Calculated properties

[r2SCAN+rVV10] TlBaScBr6 (P21): mean refractive index change per unit pressure = 56.55 10⁻³ per GPa, largest stress-optical coefficient = 18.32 per TPa, maximum acousto-optical figure of merit n⁶p²/(ρv³) for longitudinal sound waves = 126.6 10⁻¹⁵ s³/kg, max. Brillouin FOM (n⁷p²/ρv) = 851.9 10⁻⁹ m² s/kg
[r2SCAN+rVV10] matlockite-type CaHCl: mean refractive index change per unit pressure = 10.40 10⁻³ per GPa, largest stress-optical coefficient = 3.48 per TPa, maximum acousto-optical figure of merit n⁶p²/(ρv³) for longitudinal sound waves = 7.20 10⁻¹⁵ s³/kg
[r2SCAN+rVV10] Ca2AsCl (R-3m): mean refractive index change per unit pressure = 23.82 10⁻³ per GPa, largest stress-optical coefficient = 12.7 per TPa, maximum acousto-optical figure of merit n⁶p²/(ρv³) for longitudinal sound waves = 29.88 10⁻¹⁵ s³/kg
[r2SCAN+rVV10] Cs2GeBr6 (Fm-3m): mean refractive index change per unit pressure = 72.15 10⁻³ per GPa, largest stress-optical coefficient = 39.9 per TPa, maximum acousto-optical figure of merit n⁶p²/(ρv³) for longitudinal sound waves = 143.11 10⁻¹⁵ s³/kg, max. Brillouin FOM (n⁷p²/ρv) = 823 10⁻⁹ m² s/kg